First-principles data

crystal, symmetry, case, method, remark, top optical phonon [cm⁻¹]
Fe3Co10Pd, P3m1, -, EAM (force field), without LO-TO splitting, 310
HfSTe, -, "sheet, +1% biaxial strain in its plane", PBEsol, without LO-TO splitting, 287